According to PBEsol, HfPdNi2Ge2 [P4mm] (+3% biaxial strain in the (001) plane) has an electrical resistivity at 300 K of 62.0 uOhm cm.

At the optB86b-vdW level, 1T-niobium ditelluride [P-3m1, trigonal] (under an applied pressure of 0.5 GPa) shows a mean density of states in a window of roughly ±0.2 eV centred on E_F of 0.689 states/eV per atom and a mean magnitude of the group velocity on the Fermi surface of 4.298 10⁵ m/s.

According to HSEsol, Cs3Cl2I [P-3m1, trigonal] has a calculated E_g (direct) of 4.769 eV.

At the PBEsol level, CsAgAsCl6 [C2] (+1% uniaxial strain along [001]) shows a ΔE vs. the undeformed cell of 0.122 meV/atom and a σ_uniaxial (tensile > 0) of 0.085 GPa.